First-principles data

Cu₂O₃Sr [Pmmn] (+0.8% biaxial strain in the (010) plane) was studied in PBEsol+DMFT, where its theoretical band gap equals 1.25 eV.